Computed values

Within HSE06, Cd2Zn3Se3Te2 (R3m) is found to have an E_f of -0.7 eV atom⁻¹.
Within PBEsol+D3(BJ), K6PbGeSe6 (Cm, monoclinic) (remark: doubtful: it includes the strain energy of another functional's geometry) is found to have an E_f of -0.9 eV atom⁻¹.